At the r²SCAN level, La4MgW8O27 [No. 165] shows a volume of 13.2 Å³ per atom. At the r²SCAN level, Ti5Cu4B8 [No. 71] shows a shear modulus of 161.1 GPa and a Young's modulus of 386 GPa. According to GGA-PBEsol, Pd5SnGe2 [I4/mcm] has a shear modulus of 40 GPa and a Young's modulus of 111 GPa. According to r2SCAN+rVV10, BaPd3Hf4O12 [Im-3] has a bulk modulus of 221 GPa. According to r²SCAN, the (051) surface of FeNi2 [Immm] has a surface energy of 2.44 J/m². At the r²SCAN level, L21 Fe2TaAl shows an energy of formation of -0.29 eV per atom. According to r²SCAN, LaRu2Si2 [No. 139] has a density of 7.38 g/cm³, an energy above competing phases of -106 meV/atom, a cohesive energy of 6.12 eV/atom and a states at Fermi level of 0.37 per eV per atom. According to r2SCANh, RbHf6O2(CN2)3F15 [P-6m2] has a theoretical least direct gap of 4.60 eV and a density of 5.04 g/cm³.